First-principles data

DFT (LDA) run on Sc2InN3 (Pmmm) finished: mean atomic volume = 11.4 Å^3/atom
PBE+D3(BJ) run on low quartz (SiO2), (0001) facet, 12.7 Å thick finished: VBM depth below vacuum = 8.11 eV [measured: SiO2 (amorphous): ionisation energy = 9.4 eV]
DFT-PBE run on MoPt2-type VNi2 finished: electronic density of states near the Fermi level (within about 0.2 eV) = 0.850 states/eV per atom, mean Fermi velocity ⟨vF⟩ = 3.508 10⁵ m/s
HSE06@PBE run on AlP, (110) film, approximately 10 Å thick finished: VBM depth below vacuum = 6.20 eV
MACE-MPA-0 (machine-learned potential) run on HfRhSi (P-62m) finished: stiffness matrix element C44 = 114.1 GPa, Γ-point frequency of the computational cell's topmost phonon branch = 334.7 cm^-1, Hill-averaged Poisson ratio = 0.303, longitudinal wave velocity of the polycrystalline aggregate = 5.333 km/s, polycrystalline shear wave velocity = 2.833 km/s, θD from the mean sound velocity = 374.8 K
MACE-MPA-0 (machine-learned potential) run on ScAlN2 (P3m1) finished: ΔHf = -1.51 eV/atom
DFT (r2SCAN) run on Ga4P2AsSb(11-20) surface (#160), 10.0 Å thick finished: E_vac − E_CBM = 4.21 eV
DFT-PBE run on gamma-TiAl(110) surface (#123), 12.0 Å thick finished: electronic density of states near the Fermi level (within about 0.2 eV) = 0.932 states/eV per atom
PET-MAD-S 1.6+D3(BJ) (machine-learned potential) run on BiSbTe3 (R3m), sheet, 2 layers finished: cleavage energy Ecl = 0.35 J/m²
DFT (LDA) run on LiPd2Cu (#225) (remark: doubtful) finished: electronic density of states near the Fermi level (within about 0.2 eV) = 0.449 states/eV per atom, mean Fermi velocity ⟨vF⟩ = 2.765 10⁵ m/s
HSE06@PBE run on PbSnI4 (#10), sheet, layer count 3 finished: E_vac − E_CBM = 3.60 eV
RPBE run on Ti2N(001) surface (#141), 10.9 Å thick finished: electronic density of states near the Fermi level (within about 0.2 eV) = 0.582 states/eV per atom
DFT (LDA) run on fcc NiH(001) surface, 11.0 Å thick (remark: doubtful) finished: electronic density of states near the Fermi level (within about 0.2 eV) = 0.469 states/eV per atom
r2SCAN+D3(BJ) run on InS (P63/mmc), sheet, 2 layers finished: cleavage energy Ecl = 0.27 J/m²
MACE-MPA-0 (machine-learned potential) run on rock-salt TiN (Fm-3m), (110) surface, 17.8 Å film finished: surface energy σ = 2.58 J/m²
DFT-PBEsol run on BaPd2As2 (#10), neutral arsenic vacancy, relative to the pure elements, supercell of 30 atoms finished: E_f = 1.69 eV